Computed values

[r2SCAN meta-GGA] La3SnZn2 (P-3m1), 119Sn Mössbauer parameters: isomer shift (IS) at the Sn site relative to CaSnO3 or SnO2 = 2.00 mm/s, Sn Mössbauer ΔEQ = -0.11 mm/s, electric field gradient (EFG) Vzz at tin nuclei = 1.35 ×10²¹ V/m², ηQ(Sn) = 0.00
[r2SCAN meta-GGA] NiSn2Sr (R-3m), 119Sn Mössbauer parameters: isomer shift (IS) at the Sn site relative to CaSnO3 or SnO2 = 1.93 mm/s, Sn Mössbauer ΔEQ = -0.07 mm/s, electric field gradient (EFG) Vzz at tin nuclei = 0.87 ×10²¹ V/m², ηQ(Sn) = 0.00
[r2SCAN meta-GGA] Fe3InSnS2 (R-3m), 119Sn Mössbauer spectrum: isomer shift (IS) at the Sn site relative to CaSnO3 or SnO2 = 2.36 mm/s, Sn Mössbauer ΔEQ = -3.51 mm/s, electric field gradient (EFG) Vzz at tin nuclei = 42.4 ×10²¹ V/m², ηQ(Sn) = 0.00
[r2SCAN meta-GGA] Ag2CoSn3Se8 (R-3m), 119Sn Mössbauer spectrum: isomer shift (IS) at the Sn site relative to CaSnO3 or SnO2 = 1.66 mm/s, Sn Mössbauer ΔEQ = 0.34 mm/s, electric field gradient (EFG) Vzz at tin nuclei = -3.89 ×10²¹ V/m², ηQ(Sn) = 0.62
[r2SCAN meta-GGA] Ag3Se6SnY2 (C2/m), 119Sn Mössbauer parameters: isomer shift (IS) at the Sn site relative to CaSnO3 or SnO2 = 2.92 mm/s, Sn Mössbauer ΔEQ = -0.08 mm/s, electric field gradient (EFG) Vzz at tin nuclei = 0.94 ×10²¹ V/m², ηQ(Sn) = 0.19
[r2SCAN meta-GGA] LaSnZr (I4/mmm), 119Sn Mössbauer parameters: isomer shift (IS) at the Sn site relative to CaSnO3 or SnO2 = 1.78 mm/s, Sn Mössbauer ΔEQ = 0.09 mm/s, electric field gradient (EFG) Vzz at tin nuclei = -1.09 ×10²¹ V/m², ηQ(Sn) = 0.00
[r2SCAN meta-GGA] In3MgSn2 (Cmmm), 119Sn Mössbauer parameters: isomer shift (IS) at the Sn site relative to CaSnO3 or SnO2 = 2.78 mm/s, Sn Mössbauer ΔEQ = 0.36 mm/s, electric field gradient (EFG) Vzz at tin nuclei = -4.34 ×10²¹ V/m², ηQ(Sn) = 0.30
[r2SCAN+rVV10] K4P4SnSr2 (Cc), 119Sn Mössbauer parameters: isomer shift (IS) at the Sn site relative to CaSnO3 or SnO2 = 1.47 mm/s, Sn Mössbauer ΔEQ = 0.32 mm/s, electric field gradient (EFG) Vzz at tin nuclei = -3.54 ×10²¹ V/m², ηQ(Sn) = 0.74
[r2SCAN meta-GGA] BaPd2SbSn (P21/m), 119Sn Mössbauer parameters: isomer shift (IS) at the Sn site relative to CaSnO3 or SnO2 = 1.97 mm/s, Sn Mössbauer ΔEQ = 1.12 mm/s, electric field gradient (EFG) Vzz at tin nuclei = -13.5 ×10²¹ V/m², ηQ(Sn) = 0.04
[r2SCAN meta-GGA] AgMg6Sn (P-6m2), 119Sn Mössbauer parameters: isomer shift (IS) at the Sn site relative to CaSnO3 or SnO2 = 2.18 mm/s, Sn Mössbauer ΔEQ = -0.23 mm/s, electric field gradient (EFG) Vzz at tin nuclei = 2.80 ×10²¹ V/m², ηQ(Sn) = 0.00
[r2SCAN meta-GGA] SnMo(PO4)2 (C2/m), 119Sn Mössbauer spectrum: isomer shift (IS) at the Sn site relative to CaSnO3 or SnO2 = 4.61 mm/s, Sn Mössbauer ΔEQ = 0.74 mm/s, electric field gradient (EFG) Vzz at tin nuclei = -8.36 ×10²¹ V/m², ηQ(Sn) = 0.67
[r2SCAN meta-GGA] F6FeSn (C2/m), 119Sn Mössbauer parameters: isomer shift (IS) at the Sn site relative to CaSnO3 or SnO2 = -0.34 mm/s, Sn Mössbauer ΔEQ = -0.32 mm/s, electric field gradient (EFG) Vzz at tin nuclei = 3.88 ×10²¹ V/m², ηQ(Sn) = 0.09
[r2SCAN+rVV10] tin(II) sulfide (P4/nmm), 119Sn Mössbauer parameters: isomer shift (IS) at the Sn site relative to CaSnO3 or SnO2 = 3.43 mm/s, Sn Mössbauer ΔEQ = 1.62 mm/s, electric field gradient (EFG) Vzz at tin nuclei = -19.6 ×10²¹ V/m², ηQ(Sn) = 0.00
[r2SCAN meta-GGA] Mg2Pd4InSn (R-3m), 119Sn Mössbauer spectrum: isomer shift (IS) at the Sn site relative to CaSnO3 or SnO2 = 1.39 mm/s, Sn Mössbauer ΔEQ = 0.08 mm/s, electric field gradient (EFG) Vzz at tin nuclei = -0.94 ×10²¹ V/m², ηQ(Sn) = 0.00
[r2SCAN meta-GGA] CuSn2 (I4/mcm), 119Sn Mössbauer parameters: isomer shift (IS) at the Sn site relative to CaSnO3 or SnO2 = 2.66 mm/s, Sn Mössbauer ΔEQ = 0.34 mm/s, electric field gradient (EFG) Vzz at tin nuclei = -4.11 ×10²¹ V/m², ηQ(Sn) = 0.22
[r2SCAN meta-GGA] Ba2In2Sn2As (C2/m), 119Sn Mössbauer spectrum: isomer shift (IS) at the Sn site relative to CaSnO3 or SnO2 = 2.23 mm/s, Sn Mössbauer ΔEQ = 1.56 mm/s, electric field gradient (EFG) Vzz at tin nuclei = -18.4 ×10²¹ V/m², ηQ(Sn) = 0.38